With HSE06, we obtain for Hf3ZrN2Te2 (P3m1) a calculated energy gap of 0.0 eV. Calculations on BaHfPb2O6 (P4mm) with SOGGA11-X yield a calculated energy gap of 3.5 eV. Calculations on B3Al5As3Bi5 (R3m) (on the lattice of B3Al5As3Sb5) with r2SCAN yield a calculated energy gap of 0.0 eV. Calculations on TiWO4 (C2/m) (keeping the TiVO4 lattice) with PBEsol+DMFT yield a calculated energy gap of 0.0 eV.